We ran mBEEF on a two-dimensional crystal of Ta₆Mo₆S₁₁NSe₁₂ and found that its density of states within about 0.4 eV of the Fermi energy is 0.435 states/eV per atom.

When Ag incorporated on the Zn sublattice (Ag_Zn) in ordered Cd₀.₅Zn₀.₅Te (space group #156) (1/9 substitution) is calculated with DFT-r2SCAN, the calculated width of the largest electronic gap close to EF is 1.247 eV and the calculated HOMO-LUMO gap is 0.000 eV.